{"formula": "Ba2Cd2As2O", "sg": "I4/mmm", "xc": "DFT-r2SCAN", "atomic volume [Å3/atom]": 25.8}
{"formula": "Pt3Ni2In", "sg": "P4/mmm", "xc": "DFT-PBEsol", "lowest ω_opt(Γ) (< 0 if imaginary) [cm⁻¹]": 65.92}
{"formula": "SrGeF6 (strontium hexafluorogermanate)", "sg": "Fm-3m", "xc": "rev-vdW-DF2", "calculated minimum direct energy gap [eV]": 5.819}
{"formula": "FeMn", "sg": "Pm-3m", "xc": "HSE12", "magnetic moment [μB/atom]": 3.75}